Calculated properties

- LiTiIrSi in F-43m: HISS calculated largest spacing between adjacent energy levels near the Fermi level 2.174 eV, calculated HOMO-LUMO gap 2.174 eV
- tetragonal Sc4PdAg3 in P4/mmm, neutral point defect Ag(Sc) (8-fold site), supercell size: 32 atoms, reference: pure elements: PET-OMat-S (machine-learned potential) energy of formation 0.57 eV